DFT results

Formula, Case, Method, Remark, Result
amorphous indium gallium zinc oxide with an atomic ratio of In:Ga:Zn = 4:2:3, "Zn atom (bonded to 5 O; 3.15 Å from the defect) at an O vacancy holding one H (charge -1; as H on metal; the missing O was bonded to 3 In and 1 Zn; nearest metals In at 2.0 Å, In at 2.0 Å, Zn at 2.3 Å, In at 2.7 Å and Zn at 3.2 Å)", LAK on r²SCAN geometries, "such values missed their lab check; a learned potential made the glass; it may ionize in a larger cell; metals trap two of the electrons, and in HSE06 such forms are almost never as stable as charge +1; the sign means little, as η is near 1", ⁶⁷Zn C_Q 14.1 MHz
a-In-Zn-O (cation ratio In:Zn = 1:2), "Zn atom (bonded to 4 O at 1.96 to 1.99 Å), undefected host, quenched structure no. 5", DFT-r2SCAN, such values missed their lab check; a learned potential made the glass, ⁶⁷Zn C_Q 13.3 MHz; EFG asymmetry parameter η 0.53
amorphous indium gallium zinc oxide with an atomic ratio of In:Ga:Zn = 1:3:6, "Zn atom (bonded to 5 O; to 4 O without the defect; 2.64 Å from the defect) at interstitial H (charge -1; as a hydroxyl; nearest metals Zn at 2.3 Å, Zn at 2.4 Å, Ga at 2.6 Å, Zn at 2.6 Å and In at 3.0 Å)", DFT-r2SCAN, "such values missed their lab check; a learned potential made the glass; metals trap two of the electrons, and in HSE06 such forms are almost never as stable as charge +1; includes a lasting rearrangement of the glass", ⁶⁷Zn C_Q 32.5 MHz; EFG asymmetry parameter η 0.37
amorphous In-Zn oxide (In:Zn = 1:5), "Zn atom (bonded to 3 O and 1 H; to 4 O without the defect; 1.69 Å from the defect) at an O vacancy holding two H (charge +2; as one H on metal and a hydroxyl; the missing O was bonded to 4 Zn; nearest metals Zn at 1.9 Å, Zn at 2.0 Å, Zn at 2.2 Å, Zn at 2.4 Å and Zn at 2.7 Å)", DFT-r2SCAN, such values missed their lab check; a learned potential made the glass, ⁶⁷Zn C_Q 8.9 MHz; EFG asymmetry parameter η 0.86
a-In-Zn-O (cation ratio In:Zn = 2:1), "Zn atom (bonded to 4 O; 3.49 Å from the defect) at interstitial H (charge +1; as a hydroxyl; nearest metals Zn at 2.4 Å, In at 2.6 Å, In at 2.8 Å, In at 2.8 Å and In at 3.4 Å)", DFT-r2SCAN, such values missed their lab check; a learned potential made the glass; includes a lasting rearrangement of the glass, ⁶⁷Zn C_Q 24.7 MHz; EFG asymmetry parameter η 0.56
a-Ga-Zn-O (cation ratio Ga:Zn = 1:1), "Zn atom (bonded to 4 O; 3.62 Å from the defect) at an O vacancy holding one H (charge +1; as H on metal; the missing O was bonded to 2 Ga and 1 Zn; nearest metals Zn at 1.9 Å, Ga at 2.0 Å, Ga at 3.1 Å, Zn at 3.3 Å and Zn at 3.5 Å)", DFT-r2SCAN, such values missed their lab check; a learned potential made the glass, ⁶⁷Zn C_Q -14.5 MHz; EFG asymmetry parameter η 0.89
amorphous indium gallium zinc oxide with an atomic ratio of In:Ga:Zn = 1:1:4, "Zn atom (bonded to 4 O; 3.58 Å from the defect) at an O vacancy (charge 0; the missing O was bonded to 1 In and 3 Zn; nearest metals Zn at 1.5 Å, Zn at 1.6 Å, Zn at 1.6 Å, In at 2.4 Å and Zn at 3.6 Å)", HSE06 on r²SCAN geometries, such values missed their lab check; a learned potential made the glass, ⁶⁷Zn C_Q -29.5 MHz
a-Ga-Zn-O (cation ratio Ga:Zn = 1:2), "Zn atom (bonded to 4 O; 3.35 Å from the defect) at an O vacancy holding one H (charge -1; as H on metal; the missing O was bonded to 2 Ga and 1 Zn; nearest metals Zn at 1.8 Å, Ga at 1.9 Å, Ga at 2.1 Å, Zn at 2.7 Å and Ga at 3.4 Å)", HSE06 on r²SCAN geometries, "such values missed their lab check; a learned potential made the glass; metals trap two of the electrons, and in HSE06 such forms are almost never as stable as charge +1", ⁶⁷Zn C_Q -15.9 MHz
amorphous In-Ga-Zn oxide (In:Ga:Zn = 3:1:2), "Zn atom (bonded to 5 O; 3.75 Å from the defect) at an O vacancy holding two H (charge 0; as two H on metals; the missing O was bonded to 2 In, 1 Ga and 1 Zn; nearest metals In at 2.0 Å, In at 2.2 Å, Ga at 2.3 Å, Zn at 2.8 Å and Ga at 3.3 Å)", LAK on r²SCAN geometries, such values missed their lab check; a learned potential made the glass; includes a lasting rearrangement of the glass, ⁶⁷Zn C_Q 17.2 MHz
a-In-Zn-O (cation ratio In:Zn = 1:3), "Zn atom (bonded to 4 O at 1.91 to 2.04 Å), undefected host, quenched structure no. 6", DFT-r2SCAN, such values missed their lab check; a learned potential made the glass, ⁶⁷Zn C_Q -10.2 MHz; EFG asymmetry parameter η 0.80
amorphous In-Ga-Zn oxide (In:Ga:Zn = 1:3:2), "Zn atom (neighbours O at 1.96, 2.07 and 2.23 Å; H at 1.56 Å; nearest metal Zn at 2.79 Å; 1.56 Å from the defect) at interstitial H (charge -1; as H on metal; nearest metals Zn at 1.6 Å, Ga at 1.9 Å, Ga at 2.7 Å, Zn at 2.7 Å and Zn at 3.6 Å)", DFT-r2SCAN, such values missed their lab check; a learned potential made the glass; usually not the lowest form at this charge, ⁶⁷Zn C_Q -36.1 MHz; EFG asymmetry parameter η 0.72
amorphous indium gallium zinc oxide with an atomic ratio of In:Ga:Zn = 3:2:1, "Zn atom (bonded to 3 O; to 4 O without the defect; 2.70 Å from the defect) at an O vacancy holding one H (charge -1; as H on metal; the missing O was bonded to 1 In, 1 Ga and 2 Zn; nearest metals Ga at 1.8 Å, Zn at 2.1 Å, In at 2.4 Å, Zn at 2.7 Å and Ga at 3.2 Å)", DFT-r2SCAN, "such values missed their lab check; a learned potential made the glass; it may ionize in a larger cell; metals trap two of the electrons, and in HSE06 such forms are almost never as stable as charge +1", ⁶⁷Zn C_Q 54.3 MHz; EFG asymmetry parameter η 0.46